1. C12H14N2O (P-1): r2SCAN+rVV10 electron band mass 3.50 m_0
2. CsRb2CuO2 (Pnnm): r2SCAN+rVV10 electron band mass 0.56 m_0